First-principles data

Cl in place of one Si atom in the top plane of the Si-terminated hexagonal MoSi2(10-11) surface, off-site relaxation of Cl; r2SCAN+rVV10 on rescaled rev-vdW-DF2 geometries (remark: the same calculation in rev-vdW-DF2 missed its lab check on pure metals; metastable, as the impurity lies lower away from the site); substitutional formation energy E_f (μ_Cl from gaseous HCl minus 1/2 H2, μ_Si from bulk solid Si) -0.32 eV; energy change on moving the impurity to this site from an equivalent site 4.5 Å below the surface -4.82 eV